1. clean TiN(100), surface Ti atom (bonded to 5 N, and to N of the adsorbate; 0.2 Å above the adsorbate-free surface's top heavy atom) beside the adsorbed product of the step SiMe3(NMe2) → SiMe3* + NMe2*, coverage 0.86 × 10¹⁴ cm⁻²: r2SCAN ΔSCF on r2SCAN+rVV10 geometries (remark: its lab check passed, but had no case like this; the product may have lower forms) Ti 2p3/2 core-level shift with respect to the substrate line 0.46 eV, ΔBE_initial(Ti 2p3/2) vs. substrate peak 0.43 eV, final-state (screening) contribution to the Ti 2p3/2 binding energy shift from the substrate line 0.03 eV
2. 4H-SiC, V<sub>Si</sub>–P<sub>Si</sub> center, 4H polytype, charge state 0, point group Cs: HSE06 at r2SCAN's lattice (remark: the ground state's spin is unsure) average distance between the defect P atom and 2 neighboring C atoms 1.789 Å
3. amorphous form of InGaZnO<sub>4</sub>, nearest metal to an H on metal at an O vacancy holding two H (charge +2): LAK ΔSCF on r2SCAN geometries (remark: not checked against measurements; a learned potential made the glass; some sites include a lasting rearrangement of the glass) site-to-site variation (1σ) in the Ga 2p core-level shift across the 6 sites where the atom in question is Ga 0.20 eV, site-to-site variation (1σ) in the Zn 2p core-level shift across the 5 sites where the atom in question is Zn 0.44 eV
4. the antiphase boundary on (0 0 1) with displacement vector 1/2[1 -1 0] in L12 Al3Li: r²SCAN V<sub>exc</sub> per unit area -0.05 Å, nearest-neighbour Li–Li spacing (minimum) 3.96 Å, closest Li-Al approach 2.80 Å, nearest-neighbour Al–Al spacing (minimum) 2.80 Å
5. reaction CH<sub>2</sub>C(CH)CH<sub>2</sub>* + O* → CH<sub>2</sub>C(C)CH<sub>2</sub>* + OH* on the Mo(111) surface: harmonic transition-state theory on r2SCAN+rVV10//rev-vdW-DF2 (remark: the same calculation in rev-vdW-DF2 missed its lab check on barriers) log10 k<sub>fwd</sub> (s⁻¹ per site, unit coverages) at 200 °C 5.2, log10 k<sub>fwd</sub> (s⁻¹ per site, unit coverages) at 300 °C 6.6, log10 k<sub>fwd</sub> (s⁻¹ per site, unit coverages) at 400 °C 7.6, log10(k<sub>rev</sub>/s⁻¹) at 300 °C, per site at unit coverages 6.9
6. aqueous [CrCl(H2O)5]²⁺, octahedral, quartet: B3LYP-D4/C-PCM with no outer waters max. harmonic vib. freq. 3792 1/cm
7. reaction CH<sub>2</sub>CHCH(CH<sub>2</sub>)O* + O* → CH<sub>2</sub>CH(O)CHCH* + OH* on the Ir(111) surface: harmonic transition-state theory on RPBE//rev-vdW-DF2 log10 k<sub>fwd</sub> (s⁻¹ per site, unit coverages) at 200 °C -0.6, log10 k<sub>fwd</sub> (s⁻¹ per site, unit coverages) at 300 °C 1.8, log10 k<sub>fwd</sub> (s⁻¹ per site, unit coverages) at 400 °C 3.5, log10(k<sub>rev</sub>/s⁻¹) at 300 °C, per site at unit coverages 4.0
8. bulk Ga2O3 (C2/m), etch reaction 1/2 Ga2O3(s) + 3 Hacac(g) → Ga(acac)3(g) + 1.5 H2O(g): HSE06-D3(BJ)//r2SCAN+rVV10 (remark: only r2SCAN+rVV10 has a lab check's verdict) overall reaction energy per removed atom 0.08 eV